Computed values

According to SOGGA, the (001) facet of NbNi2Rh in Pmmn (9.2-Å-thick slab) has a density of states N(E) averaged over approximately EF ± 0.2 eV of 0.814 states/eV per atom. At the HSE03 level, the (10-10) surface of MgCu3Zn2 in P63/mmc (10.8 Å film) shows a density of states N(E) averaged over approximately EF ± 0.2 eV of 0.305 states/eV per atom. At the r2SCAN level, the (10-10) facet of Hf2Te3 in R-3 (7.9-Å-thick slab) shows a density of states N(E) averaged over approximately EF ± 0.2 eV of 0.402 states/eV per atom. According to r2SCAN, Bi4Sc5Se in I4/mmm has a density of states N(E) averaged over approximately EF ± 0.2 eV of 0.285 states/eV per atom. According to PBEsol, the (11-20) facet of AlGa2Ni4Y in R-3m (10.0-Å-thick slab) has a density of states N(E) averaged over approximately EF ± 0.2 eV of 0.604 states/eV per atom. According to r2SCAN, the (110) facet of MoNb5W4 in P4/mmm (6.8-Å-thick slab) (remark: doubtful) has a density of states N(E) averaged over approximately EF ± 0.2 eV of 0.950 states/eV per atom. At the PBEsol level, a slab cut parallel to the (100) plane of MoW (roughly 8 Å in thickness, outermost Mo sites occupied by Nb) shows a density of states N(E) averaged over approximately EF ± 0.2 eV of 0.880 states/eV per atom. According to rVV10, the (11-20) surface of MgZnIn in P-6m2 (13.9 Å film) has a density of states N(E) averaged over approximately EF ± 0.2 eV of 0.410 states/eV per atom. According to r2SCAN, the (10-10) facet of Hf5MoN6 in P-62m (4.6-Å-thick slab) has a density of states N(E) averaged over approximately EF ± 0.2 eV of 0.652 states/eV per atom. At the PBEsol level, the (010) facet of Ga5Rh6Sc in Cmmm (12.8-Å-thick slab) shows a density of states N(E) averaged over approximately EF ± 0.2 eV of 0.381 states/eV per atom. At the r2SCAN+SOC level, Ru2TaTi3 in P4/mmm shows a density of states N(E) averaged over approximately EF ± 0.2 eV of 0.632 states/eV per atom. According to LDA, the (100) surface of ScZrIn in I4mm (4.9 Å film) has a density of states N(E) averaged over approximately EF ± 0.2 eV of 1.418 states/eV per atom. At the r2SCAN level, the (110) facet of Cu2PdSc8 in C2/m (4.5-Å-thick slab) shows a density of states N(E) averaged over approximately EF ± 0.2 eV of 1.507 states/eV per atom. At the BEEF-vdW level, the (11-20) facet of AsCTi2 in R-3m (6.3-Å-thick slab) shows a density of states N(E) averaged over approximately EF ± 0.2 eV of 0.519 states/eV per atom. According to HSE06, the (10-10) facet of LaMgZn in P-62m (19.1-Å-thick slab) has a density of states N(E) averaged over approximately EF ± 0.2 eV of 0.741 states/eV per atom. According to HSEsol, the (010) surface of MnNi5 in Cmmm (20.9 Å film) has a density of states N(E) averaged over approximately EF ± 0.2 eV of 0.264 states/eV per atom, a spin polarization around the Fermi energy of -14.99 % and a max. atomic spin moment ms of 3.828 μB.